Computed values

Co2Cu5(100) surface (space group Immm, no. 71), 3.7 Å thick film | r²SCAN | magnetic moment: 0.56 μB/atom
Gd2S3 (space group Pnma), (001) surface, 7.5 Å film | r²SCAN | magnetic moment: 2.80 μB/atom
AgBi2O6Pt (space group R3, no. 146), substitutional N on the O site (NO) (4-fold site), 1/18 substitution | SevenNet-l3i5 (machine-learned potential) | substitution energy E_sub: 3.27 eV
Pb2MgCdSn2Se6 (space group C2) | PET-MAD-S 1.6 (machine-learned potential) | enthalpy of formation: -0.69 eV per atom
S6SeZn7 (space group R3m, no. 160), neutral Zn monovacancy (VZn) (site 2 of 7), 42-atom host supercell | OFR2 (remark: doubtful: the moment doesn't fit the electron count, so bands are partly filled on this k-mesh) | cell spin magnetic moment: 0.891 μB | largest local spin magnetic moment μ_spin: 0.122 μB
MgO4SnZn (space group Imma, no. 74) | HSE06@PBE | theoretical bandgap energy: 3.38 eV
CdMg2Te5Zn2 (space group I-4m2, no. 119), substitutional Bi on the Mg site (BiMg), 1/6 substitution | HSE | cell spin magnetic moment: 1 μB | largest local spin magnetic moment μ_spin: 0.324 μB
CdS3Se3Zn5 (space group R3, no. 146), neutral S monovacancy (VS) (site 2 of 3), 24-atom host supercell, chemical potentials taken from the elemental phases | DFT-LDA | formation energy: 4.08 eV